DFT results

- monoclinic Pb<sub>3</sub>CdS<sub>4</sub> (C2/m, monoclinic): HSE06 mean distance d<sub>avg</sub> of the 6 nearest atoms from the S site 2.928 Å
- monoclinic YLu<sub>3</sub>Sb<sub>2</sub>S<sub>2</sub> (Cm, monoclinic): r²SCAN mean distance d<sub>avg</sub> of the 6 nearest atoms from the S site 2.790 Å